DFT results

DFT (PBEsol) gives Ag<sub>9</sub>Cu (No. 12) (under uniaxial strain of +2% in the [001] direction) a volume per atom of 16.2 Å³ per atom.